Calculated properties

Q: What does DFT-HSE06 give for Pd2AuCuSn4 (P-3m1) (remark: doubtful)?
A: The N(E) within ~0.2 eV of E_F is 0.301 states/eV per atom.

Task: estimate the MN15-L result for B2SbAs (Cm) (Cm order with 44% unlike pairs).
Answer: computed energy gap 0.78 eV

Task: estimate the DFT-r2SCAN result for monoclinic NiCo2Se4.
Answer: mean atomic volume 16.4 A^3/atom

Task: estimate the DFT-PBEsol result for Fe6PtNi (P4/mmm) (P4/mmm-type order, 33% pairs of dissimilar atoms).
Answer: magnetic moment per atom 2.13 Bohr magnetons per atom

Q: What does PBEsol+DMFT give for Y2PdAg (Fm-3m) (constrained to the Sc2PdAg lattice)?
A: The computed energy gap is 0.00 eV.

Task: estimate the HSE06+D3 result for (pentafluorophenyl)silver(I) (AgC6F5) (Cmcm).
Answer: effective mass of electrons 1.47 m0

Task: estimate the DFT-HSE06 result for LaPt3B (P4mm) (remark: without LO-TO splitting).
Answer: highest-frequency Γ mode without LO–TO splitting 559 cm^-1

Task: estimate the DFT (LDA) result for Hf3TiSe8 (R-3m) (under 6 GPa pressure).
Answer: N(E) within ~0.4 eV of E_F 0.218 states/eV per atom